Computed values

HSE06@PBE predicts that SiGe3O8 [No. 71] has a calculated smallest direct gap of 4.180 eV.
PET-OMAD-S (machine-learned potential) gives CdZnTe2 [No. 115] a volume of 31.0 Å³/atom.
PET-OMat-S (machine-learned potential) predicts that PtVGeSi [No. 6] ((001) in-plane biaxial strain of -1.5%) has a volume of 15.1 Å³/atom.
SevenNet-0 (machine-learned potential) gives Au2PbPAs [Amm2] (remark: without LO-TO splitting) a highest zone-center phonon frequency of 367 cm-1.
PBEsol gives In2GaP3 [No. 44] a volume of 23.5 Å³/atom.
SevenNet-0+D3(BJ) (machine-learned potential) predicts that RbKSn2O3 [No. 166] ((0001) in-plane biaxial strain of -1%) has a volume of 21.3 Å³/atom.
PBE gives Y3Ti2AlO9 [No. 164] (with the lattice vectors of La3Ti2AlO9) a density of states within about 0.4 eV of the Fermi level of 0.342 states/eV per atom, a spin polarisation near the Fermi level of 20.37 % and a largest spin moment on one atom of 0.404 μB.
PET-OMat-S (machine-learned potential) predicts that ScAlN2 [No. 12] has a formation energy of -1.51 eV/atom.
PBE predicts that GeBiSb3S7 [No. 156] (remark: doubtful: it includes the strain energy of another functional's geometry) has a formation energy of -0.23 eV/atom.
PBE predicts that CrVAs2 [P-3m1] has a net magnetic moment of 0.81 μB/atom.
LDA gives NaIn [Pm-3m] a calculated band gap of 0.00 eV.
SCAN gives Ni4N [Pm-3m] (remark: doubtful: it includes the strain energy of another functional's geometry) an energy relative to the P-43m structure of -115.0 meV/atom.